HSE06 predicts that Ca7Hf(BO3)6 (R-3) has a theoretical Eg (direct) of 6.40 eV. r2SCAN gives Heusler Co2MnGa a shear modulus of 102 GPa and a modulus of elasticity in tension of 261 GPa. r2SCAN predicts that TiP2 (Pnma) has an atomic volume of 14 A^3/atom. HSE06 gives Ca2Si5N8 (Cc) a theoretical Eg (direct) of 4.90 eV.